Q: What does DFT (r2SCAN) give for trigonal Sn2K2Si2O7 (space group P-3m1)?
A: The phonon cutoff frequency is 1089 cm⁻¹, the highest zone-centre LO frequency is 1089 cm⁻¹, the mean phonon frequency is 385 cm⁻¹, the Debye temp. (from avg. phonon frequency) is 739 K, the widest gap in the phonon density of states is 152 cm⁻¹ and the ZPVE is 71.6 meV per atom.

Task: estimate the DFT (r2SCAN) result for hexagonal Ni13Dy3B2 (space group P6/mmm).
Answer: phonon cutoff frequency 640 cm⁻¹, mean phonon frequency 220 cm⁻¹, Debye temp. (from avg. phonon frequency) 422 K, widest gap in the phonon density of states 138 cm⁻¹, ZPVE 40.9 meV per atom and specific heat capacity at constant volume cV (T = 298 K) 0.315 J/g·K

Q: What does r²SCAN+U give for MgMo2O4 (space group Fd-3m)?
A: The phonon cutoff frequency is 657 cm⁻¹, the highest zone-centre LO frequency is 657 cm⁻¹, the mean phonon frequency is 370 cm⁻¹, the Debye temp. (from avg. phonon frequency) is 710 K, the widest gap in the phonon density of states is 33 cm⁻¹ and the ZPVE is 68.8 meV per atom.

Q: What does DFT (r2SCAN) give for tetragonal AgAsSe2 (space group P4mm) (remark: has imaginary modes; may be too low, without LO-TO splitting)?
A: The phonon cutoff frequency is 269 cm⁻¹.

Q: What does r²SCAN+U give for tetragonal MoAlSr2O6 (space group I4/mmm)?
A: The phonon cutoff frequency is 852 cm⁻¹, the mean phonon frequency is 345 cm⁻¹, the Debye temp. (from avg. phonon frequency) is 662 K, the widest gap in the phonon density of states is 44 cm⁻¹, the ZPVE is 64.2 meV per atom and the specific heat capacity at constant volume cV (T = 298 K) is 0.492 J/g·K.

Q: What does r²SCAN+rVV10 give for rhombohedral InGdBa3S6 (space group R-3c)?
A: The phonon cutoff frequency is 315 cm⁻¹, the mean phonon frequency is 159 cm⁻¹, the Debye temp. (from avg. phonon frequency) is 305 K, the widest gap in the phonon density of states is 0 cm⁻¹, the ZPVE is 29.6 meV per atom and the specific heat capacity at constant volume cV (T = 298 K) is 0.295 J/g·K.

Q: What does DFT (r2SCAN) give for rhombohedral PtAg6F12 (space group R-3) (remark: may be too low, without LO-TO splitting)?
A: The phonon cutoff frequency is 553 cm⁻¹.

Task: estimate the r²SCAN+rVV10 result for monoclinic xenon(IV) fluoride (space group P21/c).
Answer: phonon cutoff frequency 618 cm⁻¹, highest zone-centre LO frequency 618 cm⁻¹, mean phonon frequency 243 cm⁻¹, Debye temp. (from avg. phonon frequency) 466 K, widest gap in the phonon density of states 176 cm⁻¹ and ZPVE 45.2 meV per atom
Experiment gives it a Debye temperature of 122 K (solid, stated as somewhat uncertain).

Task: estimate the r²SCAN+U result for monoclinic vanadium(III) oxyfluoride (space group P21).
Answer: phonon cutoff frequency 730 cm⁻¹, highest zone-centre LO frequency 729 cm⁻¹, mean phonon frequency 356 cm⁻¹, Debye temp. (from avg. phonon frequency) 683 K, widest gap in the phonon density of states 0 cm⁻¹ and ZPVE 66.2 meV per atom

Q: What does DFT (r2SCAN) give for Rb2ScSi4O10F (space group I4/m)?
A: The phonon cutoff frequency is 1181 cm⁻¹, the highest zone-centre LO frequency is 1181 cm⁻¹, the mean phonon frequency is 454 cm⁻¹, the Debye temp. (from avg. phonon frequency) is 871 K, the widest gap in the phonon density of states is 209 cm⁻¹ and the ZPVE is 84.5 meV per atom.

Q: What does DFT (r2SCAN) give for Bi12SiO20 (space group I23)?
A: The phonon cutoff frequency is 882 cm⁻¹, the highest zone-centre LO frequency is 882 cm⁻¹, the mean phonon frequency is 290 cm⁻¹, the Debye temp. (from avg. phonon frequency) is 557 K, the widest gap in the phonon density of states is 207 cm⁻¹ and the ZPVE is 54.0 meV per atom.

Task: estimate the DFT (r2SCAN) result for monoclinic Zr2HfCa3N6 (space group C2/m).
Answer: phonon cutoff frequency 638 cm⁻¹, mean phonon frequency 334 cm⁻¹, Debye temp. (from avg. phonon frequency) 641 K, widest gap in the phonon density of states 0 cm⁻¹, ZPVE 62.2 meV per atom and specific heat capacity at constant volume cV (T = 298 K) 0.420 J/g·K